First-principles data

According to HSE06 (relaxed in HSE06), H at an interstitial site in amorphous In-Ga-Zn oxide (In:Ga:Zn = 3:1:1 at. ratio) (168-atom sample no. 4, Fermi level at the conduction band minimum, against ½H2) (remark: a learned potential made the glass; the activation energy is too high, to judge by measurements) has a formation plus migration energy for long-range diffusion, from the lowest-energy site, charge state +1 of -0.06 eV.